First-principles data

## Rb2HOBr [P2_1/m, No. 11]
r2SCAN+D3(BJ)-ATM results
mean high-frequency relative permittivity: 2.439
long-wavelength index of refraction (isotropic average): 1.562

## RbVOCl4 [C2, No. 5]
r2SCAN results
mean high-frequency relative permittivity: 3.235
long-wavelength index of refraction (isotropic average): 1.799

## Cs3Rb2LiSb2 [R-3m, No. 166]
PBEsol results
remark: doubtful
mean high-frequency relative permittivity: 7.004
long-wavelength index of refraction (isotropic average): 2.647

## CaTiO3 [R-3]
AM05 results
mean high-frequency relative permittivity: 4.743
long-wavelength index of refraction (isotropic average): 2.178
refractive index difference ne − no: -0.251
experimental value: CaTiO3 (Pnma): electronic permittivity = 6 (square of refractive index), refractive index = 2.35 (average over directions); CaTiO3 (perovskite, Pnma): size of the birefringence = 0.017 (at 589 nm)

## Be2CuInTe4 [I-42m], on the lattice of Be2CuGaTe4
GAM results
mean high-frequency relative permittivity: 9.241
long-wavelength index of refraction (isotropic average): 3.040

## KSePTe [Cc, No. 9]
r2SCAN results
mean high-frequency relative permittivity: 5.015
long-wavelength index of refraction (isotropic average): 2.239

## InGa2Al2N5 [Cm, No. 8]
HLE16 results
mean high-frequency relative permittivity: 4.873
long-wavelength index of refraction (isotropic average): 2.208

## SrCaNI [P63mc]
LDA results
mean high-frequency relative permittivity: 5.756
long-wavelength index of refraction (isotropic average): 2.399
refractive index difference ne − no: 0.001

## BaGaAlSe4 [P4/nbm, No. 125]
r2SCAN results
mean high-frequency relative permittivity: 5.073
long-wavelength index of refraction (isotropic average): 2.252
refractive index difference ne − no: 0.195

## Fr2KScI6 [Fm-3m, No. 225], fixed Fr2KYI6 cell
r2SCAN results
mean high-frequency relative permittivity: 3.198
long-wavelength index of refraction (isotropic average): 1.788
refractive index difference ne − no: 0.000

## Si3GeO8 [P2, No. 3]
r2SCAN results
mean high-frequency relative permittivity: 3.495
long-wavelength index of refraction (isotropic average): 1.869

## RaSnF6 [R-3]
PBEsol results
mean high-frequency relative permittivity: 2.468
long-wavelength index of refraction (isotropic average): 1.571
refractive index difference ne − no: 0.034

## AgTaO3 [Pm-3m]
PBEsol results
mean high-frequency relative permittivity: 6.672
long-wavelength index of refraction (isotropic average): 2.583
refractive index difference ne − no: 0.000

## CsRbK4Te2H2 [I4/mmm, No. 139], uniaxial strain ε = -3% along [110]
AK13 results
mean high-frequency relative permittivity: 3.049
long-wavelength index of refraction (isotropic average): 1.746

## Na2SnCl5F [Cm, No. 8]
PBEsol results
mean high-frequency relative permittivity: 2.893
long-wavelength index of refraction (isotropic average): 1.701

## Rb3K3Te2F2 [Fmmm, No. 69]
r2SCAN results
mean high-frequency relative permittivity: 3.393
long-wavelength index of refraction (isotropic average): 1.842

## Cs2BaCl2Br2 [I4/mmm, No. 139]
r2SCAN results
mean high-frequency relative permittivity: 2.416
long-wavelength index of refraction (isotropic average): 1.554
refractive index difference ne − no: 0.034

## RbK4CuO2Te [P4/mmm], on the lattice of RbK4CuO2Se
PBEsol results
remark: doubtful
mean high-frequency relative permittivity: 3.530
long-wavelength index of refraction (isotropic average): 1.879

## RbCdSbCl6 [P312, No. 149]
PBEsol results
mean high-frequency relative permittivity: 3.170
long-wavelength index of refraction (isotropic average): 1.781
refractive index difference ne − no: -0.188

## RbIBrCl [R3m]
r2SCAN+D3(BJ)-ATM results
mean high-frequency relative permittivity: 3.437
long-wavelength index of refraction (isotropic average): 1.854
refractive index difference ne − no: 0.556

## Cs3RbPd2Te4 [C2, No. 5]
r2SCAN results
remark: doubtful
mean high-frequency relative permittivity: 6.512
long-wavelength index of refraction (isotropic average): 2.552

## anti-Ruddlesden–Popper Ca4Bi2O, applied [100]–[001] shear of +4.5%
EV93 results
remark: doubtful
mean high-frequency relative permittivity: 11.47
long-wavelength index of refraction (isotropic average): 3.386

## LiScSTe [P3m1, No. 156]
r2SCAN results
mean high-frequency relative permittivity: 6.928
long-wavelength index of refraction (isotropic average): 2.632

## La2SeSF2 [Imm2]
r2SCAN results
mean high-frequency relative permittivity: 5.514
long-wavelength index of refraction (isotropic average): 2.348